We ran SCAN on Ir$_3$O$_8$W in Immm, no. 71 and found that its DOS within ~0.4 eV of E$_F$ is 0.418 states/eV per atom.
When a neutral vacancy on the S sublattice (V$_{\mathrm{S}}$) (site 1 of 5) in ordered Hg$_{0.25}$Zn$_{0.75}$S$_{0.625}$Se$_{0.375}$ in R3m, no. 160 (cell size N$_{atoms}$ = 48) is calculated with HSE06, the mean outward NN displacement Δr around the defect is -0.550 Å and the largest displacement magnitude among host-lattice atoms is 0.958 Å.
We ran PET-MAD-S 1.6 (machine-learned potential) on a neutral Pd vacancy (next to 12 Pd) in Pd4Ag in R-3m (35-atom cell, Pd-rich) and found that its ΔE$_f$ is 1.52 eV.
We ran SevenNet-0 (machine-learned potential) on F$_6$K$_2$Rh in P$\bar{3}$m1, no. 164 and found that its enthalpy of formation is -2.20 eV atom⁻¹.
When FeRh2S4 in Fd-3m is calculated with PBEsol+DMFT, the largest persistent d-electron local moment in the paramagnet is 0.918 μB, the largest instantaneous d-electron local moment is 2.031 μB and the mass enhancement m*/m is 1.612.
We ran r²SCAN on a (10$\bar{1}$0) surface slab of Fe$_4$MoTa (about 8 Å thick, with manganese in place of the outermost iron) (remark: doubtful) and found that its DOS within ~0.2 eV of E$_F$ is 1.016 states/eV per atom, its spin polarization near the Fermi level is -9.50 % and its maximum spin magnetic moment on a single atom is 3.690 μB.
When a SnTe$_3$(110) slab in P4/mmm, no. 123 (film thickness 18.9 Å) is calculated with HSE06, the DOS within ~0.2 eV of E$_F$ is 0.308 states/eV per atom.
We ran r²SCAN+SOC on a neutral Ag-on-Al antisite (site 1 of 2) in TiAgAl2 in I-4m2 (36-atom cell) and found that its DOS within ~0.4 eV of E$_F$ is 0.757 states/eV per atom.
When USSe in Pnma is calculated with rev-vdW-DF2, the DOS within ~0.4 eV of E$_F$ is 1.855 states/eV per atom, the spin polarization near the Fermi level is 91.87 % and the maximum spin magnetic moment on a single atom is 1.997 μB.
We ran HSE06 on a N-on-As substitution (N$_{\mathrm{As}}$) in Al$_3$AsPSb in C222, no. 21 (8.33% N substitution) and found that its theoretical largest E$_g$ near the Fermi energy is 1.418 eV and its theoretical energy of the lowest unoccupied state relative to the highest occupied state is 1.418 eV.
When a sheet of Li2IrCl6 in R-3 (1 layer) is calculated with r²SCAN+rVV10, the DOS within ~0.2 eV of E$_F$ is 0.426 states/eV per atom, the spin polarization near the Fermi level is -90.80 % and the maximum spin magnetic moment on a single atom is 0.598 μB.
When S substituting for Sb in SbAsTe3 in C2/m (1 in 6) is calculated with HLE16, the theoretical energy of the lowest unoccupied state relative to the highest occupied state is 0.000 eV.
When an In-on-Mg substitution (In$_{\mathrm{Mg}}$) in MgPtSc in P31m, no. 157 (1/9 substitution) is calculated with r²SCAN, the DOS within ~0.4 eV of E$_F$ is 0.693 states/eV per atom.
We ran r²SCAN+D3(BJ) on Ag$_2$BC$_{11}$F$_{10}$ in Cm, no. 8 (mid pair) and found that its net μ$_{spin}$ per cell is 0.000 μB and its maximum spin magnetic moment on a single atom is 0.203 μB.
We ran LDA on P substituting for S (next to 1 Ag, 1 In and 2 Sb) in AgInSbS4 in Imma (1 in 16) and found that its DOS within ~0.4 eV of E$_F$ is 0.289 states/eV per atom.
When Al$_3$As$_2$GaIn$_2$P$_4$ in C2, no. 5 is calculated with r²SCAN, the atomic volume is 22.9 A^3/atom.
We ran r²SCAN on Au$_3$Pd$_8$ in C2/m, no. 12 and found that its atomic volume is 15.6 A^3/atom.
When a W-on-Ti substitution (W$_{\mathrm{Ti}}$) (next to 8 Ti and 4 Zn) in AuTi$_4$Zn in P4/mmm, no. 123 (1/16 substitution) is calculated with HSE06, the DOS within ~0.4 eV of E$_F$ is 0.512 states/eV per atom.
When Al$_8$MgSr$_3$ in R3m, no. 160 is calculated with r²SCAN, the a-axis lattice constant is 5.752 Å and the c-axis length is 28.00 Å.
When ordered K$_{0.5}$Li$_{0.5}$NbO$_3$ in R3, no. 146 is calculated with SevenNet-0 (machine-learned potential), the atomic volume is 15.7 A^3/atom.
When substitutional Au on the Cu site in Cu1 Mg1 O2 in Cmme, No. 67 (1/8 substitution) is calculated with PET-MAD-S 1.6 (machine-learned potential), the substitution energy E$_{sub}$ is 2.55 eV.
When neutral antisite Mg on the In sublattice (Mg$_{\mathrm{In}}$) in In$_2$Mg$_7$ in P$\bar{3}$1m, no. 162 (27-site supercell, μ_In at the In-rich limit) is calculated with MACE-MPA-0 (machine-learned potential), the ΔE$_f$ is 0.11 eV.
We ran r²SCAN+D3(BJ) on In6TeS3Se2 in Cm and found that its avg. interlayer spacing is 8.449 Å.
When CsSeTeTi in Cc, no. 9 is calculated with SCAN+rVV10 (remark: doubtful), the average electron effective mass is 1.76 m₀.
We ran r²SCAN on a CdO$_3$Sn(11$\bar{2}$0) slab in R3c, no. 161 (film thickness 5.5 Å) and found that its surface formation energy is 1.19 J/m².
We ran HSE06 on Zr3Ti3Ta2N2 in Fmmm and found that its enthalpy of formation is -0.73 eV atom⁻¹.
We ran GAM on AlBiSe in P21/m and found that its theoretical bandgap is 0.61 eV.
When VPt2Pd6 in Fmmm is calculated with r²SCAN, the atomic volume is 14.7 A^3/atom.
When TaW2Mo in Immm is calculated with PET-OMat-S (machine-learned potential), the lowest Γ-point phonon frequency excluding acoustic modes (imaginary reported as negative) is 146.3 cm-1.
We ran AM05 on Co$_6$Ge$_2$Sc$_3$U in P3m1, no. 156 and found that its enthalpy of formation is -0.49 eV atom⁻¹.
We ran HISS on neutral antisite Li on the Br sublattice (Li$_{\mathrm{Br}}$) in Br$_6$Li$_2$Pd in P$\bar{3}$1m, no. 162 (cell size N$_{atoms}$ = 27) (remark: doubtful) and found that its theoretical largest E$_g$ near the Fermi energy is 1.741 eV.
When a Pb-on-In substitution (Pb$_{\mathrm{In}}$) in InPtSr in P31m, no. 157 (1/9 substitution) is calculated with OFR2, the DOS within ~0.4 eV of E$_F$ is 0.491 states/eV per atom.